{"compound": "one Pd atom on free-standing pristine monolayer h-BN", "method": "HSE06+rVV10 on r2SCAN+rVV10 geometries", "remark": "not checked against measurements", "ΔE‡ for passage through the sheet, relative to the landing site [eV]": 7.57}
{"compound": "dissociation of adsorbed CF2O into adsorbed CF2 and O on Mo(110)", "method": "rev-vdW-DF2", "remark": "this method missed its lab check", "intrinsic activation energy of the surface step, from the adsorbed reactant [eV]": 0.12, "saddle-point energy with respect to the gaseous reactant [eV]": -1.30}
{"compound": "SiHCl3* dissociation to SiCl3* + H* on the CoSi2(110) surface exposing both Co and Si", "method": "rev-vdW-DF2", "remark": "this method missed its lab check; it probably has a faster way to split; no saddle was found on the path; the top lies below the separated reactants or products", "energy barrier of the proposed pathway from the adsorbed reactant [eV]": -0.06, "E_max(proposed path) − E(gas-phase reactant) [eV]": -0.49}
{"compound": "amorphous MoO3 with 4.1 OH/nm² (model of the native oxide on Mo)", "system": "reaction hexyne → C6H10* (in which its C bonds to the surface's O; hexyne = 3-hexyne), 1.46 nm² surface unit cell, gas-phase pressure of 10 Pa", "method": "transition-state theory on rev-vdW-DF2//r2SCAN+rVV10", "remark": "this method missed its lab check on sticking probabilities; one patch of a glass that a learned potential made; the path was followed in a higher electronic state; with estimated vibrations", "log10[k(250 °C)/s⁻¹] for the adsorbed precursor state reacting": 3.0}
{"compound": "amorphous In-Ga-Zn oxide (In:Ga:Zn = 1:3:2)", "system": "Zn atom (neighbours O at 1.91, 1.97, 2.00 and 2.31 Å; nearest metal Ga at 2.82 Å; 2.06 Å from the defect) at an O vacancy (charge +1; the missing O was bonded to 2 Ga and 1 Zn; nearest metals Ga at 1.8 Å, Ga at 1.8 Å, Zn at 2.1 Å, Ga at 2.9 Å and Zn at 3.5 Å)", "method": "HSE06 on r2SCAN geometries", "remark": "not checked against measurements; a learned potential made the glass; the isotropic part lacks core polarization; this form is never the stable one in HSE06", "isotropic value of the ⁶⁷Zn hyperfine A tensor [MHz]": -6.2, "smallest-magnitude principal value of the ⁶⁷Zn hyperfine tensor [MHz]": 1.4, "principal ⁶⁷Zn hyperfine coupling constant of intermediate magnitude [MHz]": -9.7, "largest-magnitude ⁶⁷Zn A-tensor principal component [MHz]": -10.3}
{"compound": "gaseous Co(tBu-dad)", "system": "name: (1,4-di-tert-butyl-1,4-diazabutadiene)cobalt", "method": "ωB97M-V//ωB97X-D3(BJ)", "remark": "a ground state's spin is unsure", "contribution of cobalt 4s atomic orbitals to the molecular orbital holding the excess electron in the relaxed anion [%]": 60, "contribution of nitrogen 2p atomic orbitals to the molecular orbital holding the excess electron in the relaxed anion [%]": 5, "contribution of nitrogen 2s atomic orbitals to the molecular orbital holding the excess electron in the relaxed anion [%]": 4, "fraction of the relaxed anion's excess-electron orbital outside the occupied free-atom shells [%]": 25, "root-mean-square radius of the excess electron's orbital at the optimized anion geometry [Å]": 2.1}
{"compound": "phosphorus-doped oxide (PSG) with 1 P per 8 Si (Si32P4O74 cell)", "system": "one Cl2 molecule, deepest energy well in a single cell, centered 3.07 Å from the closest atom of the undisturbed matrix, with a closest contact of 3.00 Å between Cl and O", "method": "r2SCAN on r2SCAN+rVV10 geometries", "remark": "not checked against measurements; the glass is a bond-switching model", "dissolution energy (referenced to the free gas, negative if favorable) [eV]": -0.17}
{"compound": "amorphous Al2O3 with 7.2 OH/nm²", "system": "reaction InMe3 → InMe2* + Me* (InMe3 = trimethylindium), 1.11 nm² surface unit cell, gas-phase pressure of 10 Pa", "method": "transition-state theory on r2SCAN+rVV10", "remark": "this method missed its lab check on sticking probabilities; includes a surface proton's move; one patch of a glass that a learned potential made; the product can fall back, so it assumes a further step that takes 1 s; the slab has a lower form; with estimated vibrations", "common logarithm of the net per-site reaction rate in s⁻¹ at 150 °C, competition from other reactions ignored": 0.3, "common logarithm of the net per-site reaction rate in s⁻¹ at 250 °C, competition from other reactions ignored": -2.1, "common logarithm of the net per-site reaction rate in s⁻¹ at 350 °C, competition from other reactions ignored": -4.2, "common logarithm of the net per-site reaction rate in s⁻¹ at 450 °C, competition from other reactions ignored": -5.8}
{"compound": "hcp Ru (11-23)[1-100] symmetric tilt grain boundary containing Mn", "system": "site of lowest segregation energy, one solute atom per 0.83 nm²", "method": "r2SCAN", "minimum Mn-Ru distance from the solute [Å]": 2.67, "Bader charge on the Mn solute atom [e]": 0.77, "m_Hirshfeld of the Mn solute [Bohr magnetons]": 3.68, "site volume of the Mn solute from Voronoi tessellation [Å³]": 15.6}
{"compound": "bare Pt(111)", "system": "reaction HfCp2Me2 → C12H15Hf* + H* (by C-H scission; HfCp2Me2 = bis(cyclopentadienyl)dimethylhafnium), 1.07 nm² cell, gas at 10 Pa", "method": "transition-state theory on rev-vdW-DF2//r2SCAN+rVV10", "remark": "this method missed its lab check on sticking probabilities; a lower, reacted state exists; its electronic state is in doubt; with estimated vibrations", "common logarithm of the net per-site reaction rate in s⁻¹ at 150 °C, competition from other reactions ignored": 4.1, "common logarithm of the net per-site reaction rate in s⁻¹ at 250 °C, competition from other reactions ignored": 4.1, "common logarithm of the net per-site reaction rate in s⁻¹ at 350 °C, competition from other reactions ignored": 4.1, "common logarithm of the net per-site reaction rate in s⁻¹ at 450 °C, competition from other reactions ignored": 4.0}
{"compound": "perovskite SrTiO3 with 1 Hf for Ti in 4 formula units", "system": "(110) film clamped to the lattice of SrRuO3, space group P1, pseudocubic axes a ≤ b, single domain at 0 K and fixed strain", "method": "LDA", "remark": "the same calculation in r2SCAN+rVV10 missed its lab check; for one orientation of the dopants; seems to include a switch that may be irreversible; the cell is polar, so this may be a frozen ferroelectric's response; omits the quantum motion that keeps real SrTiO3 non-polar", "through-thickness large-signal dielectric constant κ for a ±1 MV/cm field swing": 191, "out-of-plane induced polarization at 1 MV/cm (stiffer sense) [μC cm⁻²]": 16.14, "capacitive energy density at 1 MV/cm (E ⊥ film plane, stiffer bias direction) [J/cm³]": 3.96}
{"compound": "bare W(110)", "system": "tetrakis(ethylmethylamido)hafnium adsorbed on a full inhibitor layer of pyridine (bound by pyridine → C5H4N* + ½ H2; 4.7 per nm²), less one molecule per cell,, 1.48 nm² cell, gas at 10 Pa", "method": "transition-state theory on optB88-vdW//r2SCAN+rVV10", "remark": "not checked against measurements; with estimated vibrations", "log₁₀ of the equilibrium fractional surface coverage of the undissociated molecule at 250 °C, reactions excluded": -6.4}
{"compound": "reaction Ta((CH3)3CN)* → Ta(CH3C(CH2)(CH3)N)* + H* on Al-terminated Al3Ta(110)", "method": "harmonic transition-state theory on optB88-vdW//rev-vdW-DF2", "remark": "the same calculation in rev-vdW-DF2 missed its lab check on barriers; the barrier may be too low, as DFT didn't follow the whole path", "lg(k_fwd/s⁻¹) at 200 °C": 3.5, "lg(k_fwd/s⁻¹) at 300 °C": 5.1, "lg(k_fwd/s⁻¹) at 400 °C": 6.1, "log10 k_b (s⁻¹ per site, unit coverages) at 300 °C": 9.6}
{"compound": "Ge(100)-(2×1), with one H on each dimer atom", "system": "reaction Ge-H* + SiH3Me → Ge-SiH2Me* + H2 (SiH3Me = methylsilane), 1.28 nm² cell, gas at 10 Pa", "method": "transition-state theory on HSE06-D3(BJ)//r2SCAN+rVV10", "remark": "r2SCAN+rVV10 missed its lab check on sticking probabilities; other bonds change too", "Arrhenius activation energy of the reaction from the adsorbed state at 250 °C [eV]": 1.69, "log10[k(250 °C)/s⁻¹] for the adsorbed precursor state reacting": -4.5, "lg(k_rev/s⁻¹), T = 250 °C": -8.2, "decadic logarithm of the reaction probability per incident molecule at 250 °C": -16.9}
{"compound": "electron-impact fragmentation of HfF(OH)3 gas into the positive ion HfF(OH)2⁺ and the negative ion OH⁻", "method": "CCSD(T)//ωB97X-D3(BJ)", "remark": "not checked against measurements", "0 K thermochemical limit for the reaction [eV]": 10.86}
{"compound": "wet-etch step in which aqueous F⁻ together with NH4⁺ breaks the Si-O bond of Si(OSiH3)2(OH)-OSiH3 (cluster model for SiO2)", "system": "3 additional explicit water molecules, 1 M preassociated etchant, associative pathway", "method": "r2SCAN-D4/SMD//B3LYP-D4", "remark": "this method missed its lab check", "Gibbs free energy of association of the separated reactants into the reactant complex at 25 °C [kJ mol⁻¹]": 12.8, "ΔG‡(TS1) vs. separated reactants (Si–F formation, 25 °C) [kJ mol⁻¹]": 38.6, "free energy ΔG of the reaction intermediate referenced to infinitely separated reactants (adduct, 25 °C) [kJ mol⁻¹]": 23.3, "Gibbs free energy of TS2 (Si–O bond cleavage) relative to the separated reactants at 25 °C [kJ mol⁻¹]": 63.7, "Gibbs free energy of the product complex relative to the separated reactants at 25 °C [kJ mol⁻¹]": 18.8}
{"compound": "amorphous InGaZnO4 of low density (5.24 g/cm³)", "system": "O atom (neighbours Ga at 1.84 Å (which has 4 O), Ga at 1.96 Å (5 O), In at 2.11 Å (5 O); 2.43 Å from the defect) at an O vacancy (charge +2; the missing O was bonded to 1 In, 1 Ga and 1 Zn; nearest metals In at 2.5 Å, Zn at 2.7 Å, Ga at 2.8 Å, Zn at 3.0 Å and In at 3.1 Å)", "method": "r2SCAN", "remark": "such values missed their lab check; a learned potential made the glass", "C_Q(¹⁷O) [MHz]": 2.92, "η (EFG)": 0.20}
{"compound": "clean Si(111)-2×2 with adatoms", "system": "band of the Si-H stretch of SiH bonded to four Si (one mode per cell) at the reacting site after the step SnH4(g) → SnH3* + H* (at an adatom and the nearest rest atom (bare Si and bare Si)), 1.5 nm² supercell", "method": "PBEsol", "remark": "the product may have lower forms", "d_avg of the bonds involved in the stretching mode [Å]": 1.513}
{"compound": "gaseous MoOCl(OEt)", "system": "name: chloro(ethoxo)oxomolybdenum", "method": "ωB97M-V//ωB97X-D3(BJ)", "remark": "not checked against measurements", "vertical ionization energy [eV]": 8.61, "IP_ad [eV]": 8.18, "vertical EA [eV]": 1.41, "AEA [eV]": 1.59, "VDE of the anion [eV]": 1.73}
{"compound": "amorphous mixed oxide of indium, gallium and zinc in the atomic proportions 5:1:6", "system": "O atom (bonded to 1 In and 2 Zn; 3.73 Å from the defect) at interstitial H (charge -1; as a hydroxyl; nearest metals Zn at 2.4 Å, Zn at 2.5 Å, In at 2.5 Å, Zn at 2.5 Å and In at 2.9 Å)", "method": "r2SCAN", "remark": "such values missed their lab check; a learned potential made the glass; metals trap two of the electrons, and in HSE06 such forms are almost never as stable as charge +1; includes a lasting rearrangement of the glass", "C_Q(¹⁷O) [MHz]": 4.31, "η (EFG)": 0.22}
{"compound": "N on O's site in amorphous In-Ga-Zn oxide (In:Ga:Zn = 3:2:1)", "system": "at an O site originally bonded to Ga at 1.85 Å, Ga at 1.97 Å, In at 2.25 Å, In at 2.63 Å", "method": "HSE06", "remark": "a learned potential made the glass; not checked against measurements, and a related check on crystals missed; a single hole may be bound too weakly; one site in one model", "donor ionization energy (1+/0) [eV]": 1.27, "donor level (1+/0) above E_v [eV]": 1.23}
{"compound": "O interstitial in amorphous Ga2O3", "system": "site that forms a peroxide in charge state 0, with O–Ga bond lengths of 1.95 and 2.10 Å for one O and 1.93 and 2.01 Å for the other, E_F at the CBM, referenced to ½O2", "method": "r2SCAN", "remark": "a learned potential made the glass; not checked against measurements, and a related check on crystals missed; one site in one model", "formation energy in charge state 0 [eV]": 0.70, "formation energy in charge state -2 [eV]": -2.04}
{"compound": "a bilayer of MoSSe (Se-Mo-S from the bottom) on WSe2 with its upper layer shifted 5/6 of the cell's long diagonal from AbA AbA stacking", "system": "sites lettered from the bottom, anions in capitals, strained to a common lattice, AbA BcB is at 1/3", "method": "r2SCAN+rVV10", "remark": "not checked against measurements", "energy difference ΔE with respect to the AbA BcB stacking order [meV per unit cell]": 41.94, "vdW gap d_vdW (atomic plane to atomic plane) [Å]": 3.632, "out-of-plane potential difference (top minus bottom, in vacuum) [mV]": -740.4}
{"compound": "gaseous CH2OH⁺", "system": "singlet, cation of: hydroxymethyl radical", "method": "ωB97X-D3(BJ)", "ZPVE [eV]": 1.112, "harmonic frequency of the softest vibrational mode [cm^-1]": 1024, "highest ν_harm [cm^-1]": 3622}